r²SCAN run on ZnWO4 (zinc tungsten oxide) (#13) finished: hole polaron hopping barrier = 0.04 eV